Calculated properties

compound  symmetry  method  crystallographic density Dx [g cm⁻³]  cohesive energy (E_coh) [eV/atom]
Ga₂Al₄Sb₃As₃  P4̄m2  r²SCAN+rVV10  4.53  3.60